| crystal | space group | system | theory | remark | result |
|---|---|---|---|---|---|
| near-interface Cu_Ga plus H in an a-Al2O3/a-InGaZnO4 stack | - | d_int = 1.9 Å (in a-InGaZnO4, from interface #1) | HSE06 hybrid DFT | one site in one model; not checked against measurements | E_bind of H (isolated-atom reference, positive = stable against loss of the atom), same charge 0 with and without the atom 4.62 eV; binding energy with respect to atomic H (positive = exothermic binding) at E_F = E_V + E_g/2 of amorphous InGaZnO4 4.62 eV |
| GaN (wurtzite), Gd content 33.3% of cation sites | - | no applied stress, one SQS realization with cell contents Ga32Gd16N48 | DFT-LDA | not checked against measurements | static dielectric constant perpendicular to c at fixed strain 12.24; static dielectric tensor component ε_33 at fixed strain 15.30 |
| ABC-type thermal ALD of CoAl (A = CoCp(CO)2, B = Al(CH3)2Cl, C = H2) on CoAl(110) with Al/Co termination | - | doses: 10 Pa for 2 s then 100 Pa for 10 s then 100 Pa for 10 s, with 5 s purges | a mean-field microkinetic model on r²SCAN+rVV10//rev-vdW-DF2 (worse than guessing on published processes) | this model missed its lab check; the model has no sink for the precursor's carbon, so any that stays limits growth; the slab's lower magnetic state isn't used; self-limited growth, with solid C favoured | net per-cycle Al growth at 400 °C 3.9 atoms/nm²; net per-cycle Co growth at 400 °C 3.8 atoms/nm² |
| first transition state in the aqueous cleavage of the Si-O bond of Si(OSiH3)(OH)2-OSiH3 (a cluster model of SiO2) by water (helped by F⁻) | - | 3 further explicit waters, etchant at 1 mol/L, associative path; at this point: Si-O forms | ωB97M-V/SMD//B3LYP-D4 | - | Wiberg index of the scissile Si–O bond to the leaving group 0.69; charge of the central Si in Knizia's intrinsic atomic orbital scheme 1.88 e; intrinsic atomic orbital (IAO) charge of the departing oxygen -1.02 e; WBI(Si–O, forming) 0.23 |
| gaseous RuOCl | - | name: chlorooxoruthenium | r²SCAN-D4//ωB97X-D3(BJ) | not checked against measurements | negative-ion vertical detachment energy 2.86 eV |
| WF6 on the bare molybdenum (110) surface | - | molecular adsorption, coverage 0.89 nm⁻² | rev-vdW-DF2 | the same calculation in r2SCAN+rVV10 missed its lab check; partly dissociated, with a bond stretched by over 18%; at best metastable, as a reacted form is lower in r2SCAN+rVV10 | ΔE_ads (negative means binding) -2.24 eV |
| amorphous InGaZnO_x (In/Ga/Zn molar ratio 2/3/1) | - | O atom (bonded to 3 Ga and 1 Zn; to 2 Ga and 1 Zn without the defect; 3.88 Å from the defect) at an O vacancy holding one H (charge -1; as H on metal; the missing O was bonded to 1 In and 2 Ga; nearest metals Ga at 1.6 Å, Ga at 2.2 Å, In at 2.5 Å, Ga at 2.7 Å and Ga at 3.5 Å) | r2SCAN meta-GGA | not checked against measurements; a learned potential made the glass; it may ionize in a larger cell; metals trap two of the electrons, and in HSE06 such forms are almost never as stable as charge +1; without the cell's charged background, about 0.2 eV higher per unit of positive charge; with the core hole its sign may differ | O 1s XPS binding energy shift (initial-state approximation) referenced to the mean of all O sites in the defect-free film 0.14 eV; initial-state O 1s core-level binding energy shift relative to the same atom in the defect-free structure 0.36 eV |
| reaction SiCl3I* → SiCl2I* + Cl* on Ru/Si-terminated CsCl-type RuSi(110) | - | - | harmonic transition-state theory on optB88-vdW//rev-vdW-DF2 | the same calculation in rev-vdW-DF2 missed its lab check on barriers; only an estimate, as no saddle converged | log10 of the forward rate constant in s⁻¹ at 200 °C 11.2; log10 of the forward rate constant in s⁻¹ at 300 °C 11.5; log10 of the forward rate constant in s⁻¹ at 400 °C 11.7; log10 of the backward rate constant in site⁻¹ s⁻¹ at 300 °C and unit coverages 1.4; log10 of the reactive uptake coefficient per gas-surface collision at T = 300 °C 0.0 |
| 4H-SiC | P63mc | As on Si's site next to interstitial H, 4H polytype, charge 0, on the Si site with 4 C at 1.88 to 1.89 Å, atom: C with 3 Si at 1.88 to 1.91 Å and 1 As at 1.93 Å, 1.9 Å from the defect | r²SCAN ΔSCF | such values missed their lab check | C 1s BE shift referenced to the same crystallographic site in the pristine host 0.51 eV; C 1s BE shift referenced to the mean over C sites in the pristine host 0.49 eV; C 1s initial-state CLS vs. the equivalent site in defect-free bulk 0.68 eV; final-state relaxation contribution to the C 1s BE shift from the perfect-lattice value at the same site -0.17 eV |
| Al2O3 (amorphous, 7.2 surface OH per nm²) | - | surface Al atom (bonded to 5 O, and to O of the adsorbate; 1.9 Å below the adsorbate-free surface's top heavy atom) beside intact adsorbed acetone, 0.90 nm⁻² coverage | r²SCAN ΔSCF on r²SCAN+rVV10 geometries | one small patch, and a learned potential made the glass; the surface is metastable, as it has a lower form | E_B(Al 2p3/2) − E_B(substrate Al 2p3/2) 0.69 eV; Al 2p3/2 core-level shift excluding final-state screening, relative to the same line of the substrate 0.57 eV; ΔBE_final(Al 2p3/2) vs. substrate peak 0.12 eV |
| a-HfO2 with an OH site density of 6.7 sites/nm² | - | reaction O-H* + HfCp(NMe2)3 → O-Hf(C5H5)(NMe2)2* + HNMe2 (HfCp(NMe2)3 = (cyclopentadienyl)tris(dimethylamido)hafnium) at a full inhibitor layer of butylphosphonic acid (bound by BuPO3H2 + OH* → PC4H10O3* + H2O; 3.3 per nm²), surface cell area 1.19 nm² | ωB97M-V//r²SCAN+rVV10 | not checked against measurements; from a constrained structure, not a true saddle; one patch of a glass that a learned potential made | transition-state energy referenced to the reactants at infinite separation 3.75 eV; activation barrier relative to the adsorbed state 4.73 eV; increase in TS energy caused by the inhibitor, relative to the uninhibited surface, each at its best site 5.56 eV |
| B–H bond scission of BH* to B* + H* over Ru(10-15) | - | - | rev-vdW-DF2 | - | boron-hydrogen distance in the activated complex (bond being broken) 1.89 Å; absolute value of the transition-state imaginary frequency, frozen slab 486 cm-1; q_Bader(ads) at the TS -0.17 e; E_ZPE(TS) − E_ZPE(IS) -0.03 eV |
| the gas-phase dissociative ionization e⁻ + SiCpMe2 → SiCpMe + CH3⁺ + 2 e⁻ | - | - | r²SCAN-D4//ωB97X-D3(BJ) | not checked against measurements | thermochemical threshold at 0 K 12.31 eV |
| amorphous In-Ga-Zn oxide (In:Ga:Zn = 4:2:3) | - | Zn atom (bonded to 3 O and 1 H; to 4 O without the defect; 2.04 Å from the defect) at an O vacancy holding one H (charge -1; as H on metal; the missing O was bonded to 1 In, 1 Ga and 2 Zn; nearest metals Ga at 1.7 Å, Zn at 2.1 Å, In at 2.5 Å, Zn at 2.9 Å and Zn at 3.5 Å) | r2SCAN meta-GGA | not checked against measurements; a learned potential made the glass; it may ionize in a larger cell; metals trap two of the electrons, and in HSE06 such forms are almost never as stable as charge +1; without the cell's charged background, about 0.2 eV higher per unit of positive charge; with the core hole its sign may differ | Zn 1s XPS binding energy shift (initial-state approximation) referenced to the mean of all Zn sites in the defect-free film 1.03 eV; initial-state Zn 1s core-level binding energy shift relative to the same atom in the defect-free structure 0.51 eV |
| the transition state of the gas-phase abstraction Pt(acac)2 + OH → Pt(CH3C(O)CHC(CH2)O)(acac) + H2O | - | doublet path; acac: acetylacetonate | ωB97X-D3(BJ) | - | d(C–H) of the breaking bond 1.23 Å; Mayer bond order of the breaking C–H bond 0.65; length of the developing oxygen–hydrogen bond 1.29 Å; Mayer's bond order for the nascent oxygen-hydrogen bond 0.40 |
| ZnGaInO4 | P2/m, no. 10 | defect pair of N substituting for O and F substituting for O, ordered cation sublattice, most stable configuration taken separately for each charge state | HSE06 hybrid DFT | the supercell may bias an open shell's anisotropy; its two charges lie on unlike sites or axes; not checked against measurements | CTL (+1/0) referenced to the valence band edge, cell volume changed hydrostatically by -1.5% 1.531 eV; CTL (+1/0) referenced to the valence band edge, cell volume changed hydrostatically by +1.5% 1.659 eV; ε(+1/0) − E_VBM at -2% biaxial (001) strain 1.815 eV; ε(+1/0) − E_VBM at +2% biaxial (001) strain 1.389 eV; thermodynamic transition level ε(+1/0) relative to the valence band maximum, uniaxial stress along [100] giving -1% strain 1.635 eV; thermodynamic transition level ε(+1/0) relative to the valence band maximum, uniaxial stress along [100] giving +1% strain 1.551 eV |
| a free-standing (-111) film of 6 cation layers cut from monoclinic (P21/c) HfO2 | - | bare, doped with 1 Ba for Hf and 1 O vacancy per 44 Å² cell, dopants in the second cation layer | r²SCAN+rVV10 | not checked against measurements | average effective coordination number of Ba 9.5; average Ba bond length 2.731 Å; mean QTAIM charge of Ba 1.55 e; min. V_O–Ba spacing 4.03 Å; average bond vector change in regions remote from the dopants 0.03 Å |
| Cu2Al3 | P-3m1 | off-center Cl on Cu's site | r2SCAN meta-GGA | not checked against measurements | formation energy relative to the most stable Cl site in the extreme Cu-rich limit, where a native defect has zero formation energy 0.16 eV; formation energy relative to the most stable Cl site in the extreme Al-rich limit, where a native defect has zero formation energy 0.00 eV; formation energy relative to the most stable Cl site, at the midpoint of the chemical potential range 0.00 eV |
| unmodified (10-10) surface of B4-type (wurtzite) ZnO | - | reaction ZnCl2(THF)* + THF(g) → ZnCl2(THF)2* at a top Zn atom (originally bonded to 3 O), 1.34 nm² supercell | RPBE//r²SCAN+rVV10 | not checked against measurements; a state may be metastable | ligand uptake energy (negative = exothermic) 0.22 eV |
| non-crystalline SiO2 with 1 mol of OH per 6 mol of Si (simulation cell Si36O75H6) | - | one H2 molecule | transition-state theory on PBE0-D3(BJ) on r²SCAN+rVV10 geometries | not checked against measurements; the glass is a bond-switching model; uncertain by an order of magnitude or more; a real film may be far more permeable | log10 P (P in mol m⁻¹ s⁻¹ Pa⁻¹, dilute gas, 25 °C, median of 5 cells) -19.8; log10 P (P in mol m⁻¹ s⁻¹ Pa⁻¹, dilute gas, 200 °C, median of 5 cells) -17.4; log10 P (P in mol m⁻¹ s⁻¹ Pa⁻¹, dilute gas, 400 °C, median of 5 cells) -16.2 |
| gaseous Si(NsBu2) | - | name: (di-sec-butylamido)silicon | ωB97M-V without VV10//ωB97X-D3(BJ) | - | electric dipole moment 2.30 D |
| TiZrPb2O6 | R3m, no. 160 | Bi substituting for Pb, 3a site, CN = 9 (O), d_avg = 2.77 Å | DD-RSH-CAM | this charge state isn't settled | nearest-neighbour Bi–O distance, charge state +3 2.14 Å; Δr(Bi) from the lattice site, q = +3 0.25 Å; nearest-neighbour Bi–O distance, charge state +1 2.14 Å; Δr(Bi) from the lattice site, q = +1 0.30 Å; nearest-neighbour Bi–O distance, charge state 0 2.17 Å; Δr(Bi) from the lattice site, q = 0 0.47 Å |
| isolated neutral Br–Bi diatomic system | - | lowest-lying state found, measured from the free-atom dissociation limit | scalar-relativistic Hartree-Fock | not checked against measurements; lacks spin-orbit coupling, which matters here | interaction energy at a separation of 1.8 Å 10.09 eV; interaction energy at a separation of 2 Å 3.275 eV; interaction energy at a separation of 2.2 Å 0.190 eV; interaction energy at a separation of 2.4 Å -1.026 eV |
| alpha-quartz SiO2 | - | Be substituting for Si, total magnetization (μB): 0 for q = 0, 1 for q = -1 | HISS + one-dimensional multiphonon theory with HSE06 coupling | the spin is unsure; a lower electronic state was found; one vibration describes it poorly; from an extrapolated curve; such values missed their lab check badly, and real capture can be far faster | direct non-radiative multiphonon capture cross-section for electrons at 300 K, defect initially in charge state 0 4.6e-18 cm² |
| perovskite-type BaTiO3 | - | (110) film clamped to the lattice of SrRuO3, space group Amm2, pseudocubic axes a ≤ b, single domain at 0 K and fixed strain | DFT-LDA | the same calculation in r2SCAN+rVV10 missed its lab check; the field probably drives it into or near another form; the cell is polar, so this may be a frozen ferroelectric's response; r2SCAN+rVV10 missed a lab check of how strain shifts anatase's soft mode | electric-field-induced polarisation at 1 MV/cm along the softer of the two film-normal directions 8.70 μC cm⁻²; volumetric energy storage density (ESD) at 1 MV/cm across the film thickness in the softer bias polarity 5.14 J/cm³ |
| loss of CO from Mo(CO)2(PH3) to give Mo(CO)(PH3) in the gas phase | - | - | CCSD(T)//ωB97X-D3(BJ) | not checked against measurements; some of this molecule's thresholds have a large triples correction; a ground state's spin is unsure | bond dissociation energy (BDE) at 0 K 2.55 eV |
| (0001) surface of β-Si3N4 with NH2 and NH coverages of 6.0 and 6.0 nm⁻² | - | Hf atom (in C4H15HfN4; bonded to 3 N, and to 2 N of the surface) of the adsorbed product of the step N-Hf(NMe2)3* + N2H4 → N-Hf(NMe2)2(NHNH2)* + HNMe2 (earlier: Hf(NMe2)4 binds at N-H and loses NMe2 as HNMe2), 0.67 nm⁻² coverage | r²SCAN ΔSCF on r²SCAN+rVV10 geometries | its lab check passed, but had no case like this; its calibration, in a metal, may not carry over; the product may have lower forms; less sure for a transition metal in a compound | Hf 4f7/2 BE (vs. E_vac of the adsorbate-free surface, one-point calibration to experiment) 19.08 eV |
| indiffusion of atomic carbon at the aluminum/rhodium-terminated RhAl(110) surface | - | carbon coverage 1.3 nm⁻², from the most favorable site on the surface to the most favorable one at most 2.15 Å beneath it | r²SCAN+rVV10 + harmonic transition-state theory on rescaled rev-vdW-DF2 geometries and vibrations | not checked against measurements; a lower route may have been missed | decimal logarithm of the rate constant k in reciprocal seconds at 200 °C -1.0; decimal logarithm of the rate constant k in reciprocal seconds at 300 °C 1.4; decimal logarithm of the rate constant k in reciprocal seconds at 400 °C 3.1 |
| rutile TiO2 with 2 La for Ti and 2 F for O in 8 formula units | - | lowest arrangement found, stress-free, space group P1 | DFT (PBEsol) | not checked against measurements; the rutile cell is partly reconstructed | calculated energy gap 2.72 eV |
| electron-impact fragmentation of B(O)H gas into the anion BO⁻ and the atomic cation H⁺ | - | - | B2GP-PLYP-D3(BJ)//ωB97X-D3(BJ) | not checked against measurements | thermochemical threshold at 0 K 15.85 eV |
| diffusion of the Al self-interstitial along the metastable form of the Σ5 (310)[001] symmetric tilt grain boundary in θ-CuAl2 | - | - | r2SCAN meta-GGA | not checked against measurements; metastable, as the host can rebuild around the defect; the defect's lowest form includes an antisite, and might come apart | energy of the defect at the boundary minus that of the same defect in bulk CuAl2 -1.33 eV |
| isolated neutral C–Hg diatomic system | - | lowest-lying state found, classical elastic scattering, repulsive part of the interaction, vs. relative kinetic energy | scalar-relativistic MP2 | not checked against measurements | diffusion cross section at 100 eV 2.84 Å²; diffusion cross section at 300 eV 1.70 Å²; diffusion cross section at 1000 eV 0.857 Å²; diffusion cross section at 3000 eV 0.398 Å² |